Computed values

MgNbCo2 intermetallic, (110) slab, ~9 Å thick, outermost Co replaced by Ir by PBEsol => mean distance to the closest neighbouring atom 2.565 Å, geometric thickness (center to center of the outermost atoms) 7.547 Å, nearest-neighbor distance between a substituted site and the rest of the film 2.567 Å
Na4Al2Sc2Te3Se5 in Cm, No. 8 by PBEsol (remark: doubtful: the gap is so narrow that the bands may be inverted) => directionally averaged hole effective mass (harmonic mean) 0.380 m_e
Zr2V3W in R-3m by MACE-MPA-0 (machine-learned potential) => isotropic shear modulus μ (Hill approximation) 45.12 GPa, Young's modulus E in the Hill approximation 121.6 GPa, single-crystal elastic constant C11 179.6 GPa, single-crystal elastic constant C12 92.05 GPa, single-crystal elastic constant C13 109.3 GPa, single-crystal elastic constant C33 237.4 GPa
WCo3Ni4 in I4/mmm, neutral W vacancy, 32-atom cell by r2SCAN+rVV10 => density of states within about 0.4 eV of the Fermi energy 0.828 states/eV per atom, degree of spin polarisation around EF -46.89 %, M_tot per cell 28.41 μB, maximum spin magnetic moment on a single atom 2.090 μB
bcc iron(1 1 0) in Im-3m, No. 229, 11.8 Å thick film by PBEsol+DMFT => largest long-lived d-shell local moment in the paramagnetic state 2.161 μB, maximum short-time (τ = 0) d-shell moment 2.565 μB
Ti2Ru3RhAl2 intermetallic in Pmm2, No. 25, Ni_Ru center (next to 2 Al, 2 Rh, 4 Ru and 6 Ti), on 1 of 12 sublattice sites by PET-OMat-S (machine-learned potential) => substitutional energy 0.4 eV
magnesium gallium aluminum oxide Mg2Ga3AlO8 in R3m, No. 160, neutral Vac_O center (next to 2 Ga and 2 Mg), periodic cell with 28 atoms by SCAN0 => calculated widest gap in the density of states around EF 4.096 eV, calculated HOMO-LUMO gap 4.096 eV
Sc2ZnO4 spinel, In_Zn center, on 1 of 4 sublattice sites by r2SCAN => substitutional energy 1.5 eV
Pt5Se6Te4 in P-3m1 by rVV10 => density of states within about 0.4 eV of the Fermi energy 0.377 states/eV per atom
SrMgPdAg intermetallic in R3m, No. 160, Pt_Pd center, on 1 of 8 sublattice sites by r2SCAN => density of states within about 0.4 eV of the Fermi energy 0.357 states/eV per atom
Cu4Zn4Al intermetallic in I4/mmm, No. 139, (1 1 0) face, 11.0 Å thick film by PBEsol+D3(BJ) (remark: doubtful) => density of states within about 0.2 eV of the Fermi energy 0.260 states/eV per atom
Ba2ZrRuO6 in Fm-3m, neutral Zr-on-Ba antisite, 30-atom cell by r2SCAN => average outward relaxation of the first-neighbor shell around the defect -0.089 Å, maximum displacement of a host atom from its unrelaxed position 0.656 Å
calcium yttrium zirconium phosphide CaY2ZrP4 in P2/m, No. 10, neutral Zr_Ca center, periodic cell with 32 atoms by r2SCAN => density of states within about 0.4 eV of the Fermi energy 0.170 states/eV per atom
zirconium titanium oxide Zr3TiO8 in Fmm2, No. 42, Hf_Zr center (4-fold site), on 1 of 6 sublattice sites by PBEsol (remark: doubtful: it relaxed to a cell whose proportions differ from the given one's by over 8%) => substitutional energy -0.3 eV
zirconium titanium niobium nitride Zr2Ti3NbN6 in Pmm2, No. 25, neutral Vac_N center (site 4 of 6), 48-atom cell, chemical potentials of the pure elements by r2SCAN => E_f 2.9 eV
zirconium telluride Zr5Te6 in P-3m1, No. 164, La_Zr center (site 1 of 4), on 1 of 15 sublattice sites by HISS => density of states within about 0.4 eV of the Fermi energy 0.453 states/eV per atom
ScNi2Zn10 intermetallic in P-1, No. 2, neutral Vac_Zn center (site 5 of 6), periodic cell with 26 atoms by HSE03 => density of states within about 0.4 eV of the Fermi energy 0.347 states/eV per atom
strontium calcium oxide Sr3CaO4 in Pm-3m, No. 221, As_O center (next to 2 Ca and 4 Sr), on 1 of 16 sublattice sites by r2SCAN50 => calculated HOMO-LUMO gap 3.834 eV, M_tot per cell 1 μB, maximum spin magnetic moment on a single atom 0.590 μB
ruthenium iridium silicide Ru2IrSi3 in P4/mmm, No. 123, (1 0 1) face, 11.2 Å thick film by PBEsol => density of states within about 0.2 eV of the Fermi energy 0.340 states/eV per atom
potassium thallium selenide KTlSe3 in Cmc21, No. 36, (1 1 0) face, 6.0 Å thick film by PBEsol => surface formation energy 0.2 J/m²
Cu2CdGeSSe3 in P1, No. 1, Na_Cd center, on 1 of 5 sublattice sites by r2SCAN+SOC (remark: doubtful: it includes the strain energy of another functional's geometry) => substitutional energy -0.5 eV
rubidium chromium vanadium chloride RbCrVCl6, (11-20) slab, with a thickness of about 9 Å by HSE06 => ionization potential 5.6 eV
Hf5In in P4/mmm by PBEsol => density of states within about 0.4 eV of the Fermi energy 1.063 states/eV per atom
WNi2 intermetallic in P6/mmm, No. 191, (10-10) face, 10.5 Å thick film by PBEsol+SOC => electron work function 4.9 eV